Simulation summary

Formula & Symmetry & Case & Theory & Average outward breathing displacement of the defect's nearest neighbours [angstrom] & Maximum displacement of a host atom from its unrelaxed position [angstrom] \\
\hline
WMoSi4 & P21/m & V_W^0, simulation box of 24 atoms & r2SCAN & -0.052 & 0.073 \\
Ga2PAs & Cm & neutral As vacancy (site 1 of 2), 32-atom cell & r2SCAN & -0.187 & 0.568 \\
MgZnO2 & Cm & V_Mg^0 (site 1 of 3), simulation box of 24 atoms & PBEsol & 0.222 & 0.356 \\
SnGe2Si2 & Cm & V_Si^0 (next to 3 Ge and 1 Si), simulation box of 30 atoms & PBEsol & -0.554 & 1.938 \\
GeSSe & P3m1 & V_S^0 (site 2 of 2), simulation box of 24 atoms & PBE+D3(BJ) & 0.088 & 0.303 \\
NbWSe2Te2 & P3m1 & Se_Te^0 (next to 3 W), simulation box of 24 atoms & rev-vdW-DF2 & -0.043 & 0.045 \\
Sn3Ge8C & Pm & V_Sn^0 (next to 2 Ge and 2 Sn), simulation box of 24 atoms & LDA & -0.600 & 2.089 \\
LiMgVO4 & Cmcm & Mg_Li^0, simulation box of 28 atoms & PBE & -0.033 & 0.117 \\
Hf2TiVO8 & P1 & neutral vanadium-on-Hf antisite (site 2 of 2), simulation box of 36 atoms & r2SCAN & -0.069 & 0.239 \\
MoMn2Si & Fm-3m & V_Si^0, simulation box of 32 atoms & PBEsol & -0.028 & 0.030 \\
Zn3SSeTe & P3m1 & Te_S^0, simulation box of 24 atoms & PBEsol & 0.197 & 0.229 \\
Ga3AlAs4 & Pm & V_Al^0 (site 2 of 2), simulation box of 32 atoms & PBEsol & -0.235 & 0.280 \\